{"formula": "AuPt15Ni16Ge7Si24B", "sg": "P1, #1", "case": "(0 1 -1) surface plane, ISPIN = 1", "xc": "DFT-r2SCAN", "surface energy σ [J m⁻²]": 1.33}
{"formula": "Al2NiSiO6", "sg": "R3, #146", "case": "(01-15) surface plane", "xc": "r²SCAN+U", "surface energy σ [J m⁻²]": 1.71}
{"formula": "Cd7Ca8As6Se6", "sg": "Pm, #6", "case": "(1 0 -3) surface plane", "xc": "r²SCAN+rVV10", "remark": "may be polar", "surface energy σ [J m⁻²]": 0.68}
{"formula": "Ni(NO3)2·2H2O", "sg": "P21/c", "case": "(11-1) surface", "xc": "r²SCAN+U+rVV10", "surface energy σ [J m⁻²]": 0.35}
{"formula": "Mg3S2O12Se", "sg": "Cmcm, #63", "case": "(1 1 1) surface plane", "xc": "DFT-r2SCAN", "remark": "may be polar", "surface energy σ [J m⁻²]": 0.90}
{"formula": "Lu2OsAl3", "sg": "R-3m", "case": "(20-25) surface", "xc": "DFT-r2SCAN", "surface energy σ [J m⁻²]": 1.78}
{"formula": "AlBPN", "sg": "P3m1, #156", "case": "(20-21) surface plane", "xc": "DFT-r2SCAN", "remark": "may be polar", "surface energy σ [J m⁻²]": 1.69}
{"formula": "W2CrN3", "sg": "Cmcm, #63", "case": "(1 1 0) surface plane", "xc": "DFT-r2SCAN", "surface energy σ [J m⁻²]": 1.95}
{"formula": "W3Zr2Si", "sg": "P6_3/mmc, #194", "case": "(10-12) surface plane", "xc": "DFT-r2SCAN", "surface energy σ [J m⁻²]": 2.67}
{"formula": "copper zirconate", "sg": "P2_1/c, #14", "case": "(2 1 0) surface plane", "xc": "r²SCAN+U+rVV10", "surface energy σ [J m⁻²]": 1.26}
{"formula": "iron monoaluminide", "sg": "P4/mmm, #123", "case": "(1 0 0) surface plane", "xc": "DFT-r2SCAN", "surface energy σ [J m⁻²]": 2.27}
{"formula": "TlCoWTa", "sg": "I4/mmm, #139", "case": "(0 0 1) surface plane", "xc": "DFT-r2SCAN", "surface energy σ [J m⁻²]": 0.59}
{"formula": "Mn4Ni5Al3", "sg": "P3m1", "case": "(01-14) surface", "xc": "DFT-r2SCAN", "surface energy σ [J m⁻²]": 1.80}
{"formula": "PtCa2Si3", "sg": "P6/mmm, #191", "case": "(0001) surface plane", "xc": "DFT-r2SCAN", "surface energy σ [J m⁻²]": 1.25}
{"formula": "TiFe2Si", "sg": "Fm-3m, #225", "case": "(3 3 1) surface plane, ISPIN = 1", "xc": "DFT-r2SCAN", "surface energy σ [J m⁻²]": 3.34}
{"formula": "Al3LaC3", "sg": "Pnma, #62", "case": "(0 1 1) surface plane", "xc": "DFT-r2SCAN", "surface energy σ [J m⁻²]": 1.23}